At the HSE12s level, Ga3 Pt1 Ru2 (P4/mmm) shows a D(E) averaged from about 0.4 eV below to about 0.4 eV above E_F of 0.248 states/eV per atom.
At the r²SCAN+D3(BJ) level, the (010) surface plane of As1 Bi3 S3 (P2_1/m) (4.1 Å thick film) shows an E_surf of 0.3 J/m^2.
According to LDA, the (100) surface of U2Fe2Sn (P4/mbm) (7.2 Å film) has a magnetic moment of 0.3 μB per atom.
According to AM05, a neutral Cd-site vacancy (V(Cd)) in Cd1 Pb2 Sn1 Te4 (P4mm) (pure-element reservoirs, 32-atom supercell) (remark: doubtful: it includes the strain energy of another functional's geometry) has a defect formation enthalpy ΔH_f of 1.1 eV.